First-principles data

Formula; Symmetry; System; Functional; Result
KBO2; R-3c; Ge substituting for B, 1 in 12; MACE-MPA-0 (machine-learned potential); ΔE_sub 3.88 eV
2H-NbS2; -; -; mTASK; mean density of states in a window of roughly ±0.4 eV centred on EF 0.651 states/eV per atom
Ag2PdSnF8; P-1; (110) surface, 11.2 Å film; r2SCAN; valence band maximum below the vacuum level 6.77 eV
Co3Ni2Si5; P4/mmm, #123; -; r2SCAN; volume 10.6 Å³ per atom